First-principles data

Crystal, Case, Theory, Remark, Quadrupole coupling C_Q of ¹⁷O [MHz], Field-gradient asymmetry η
InGaZnO₄ with an amorphous structure, "O atom (bonded to 1 In and 2 Ga; 3.17 Å from the defect) at interstitial H (charge +1; as a hydroxyl; nearest metals In at 2.6 Å, In at 2.7 Å, Ga at 3.0 Å, Ga at 3.0 Å and Zn at 3.4 Å)", DFT-r2SCAN, such values missed their lab check; a learned potential made the glass, 6.03, 0.38